Calculated properties

crystal & space group & theory & result \\
\hline
Y2Ni4Ge3P & P4mm & DFT-r2SCAN & field gradient Vzz (P) 4.30 ×10²¹ V/m²; field gradient's asymmetry (P) 0.00 \\
Sc4NiIr3 & I4/mmm & DFT-r2SCAN & mean Bader charge (Sc) 1.60 e; mean Bader charge (Ni) -0.91 e; mean Bader charge (Ir) -1.83 e \\
Sc3Hf5P8 & R-3m & DFT-r2SCAN & field gradient Vzz (Sc) -0.35 ×10²¹ V/m²; field gradient's asymmetry (Sc) 0.48; quadrupole coupling size (Sc) 1.84 MHz; highest NQR line (Sc) 0.386 MHz \\
Mg3Ni3PtO8 & R-3m & r²SCAN+U & gap slope with pressure -2.4 meV/GPa; calculated gap slope with log volume 0.39 eV; calculated least direct gap slope with log volume -0.46 eV; log moment slope with log volume -0.01; hydrostatic bulk modulus 161 GPa \\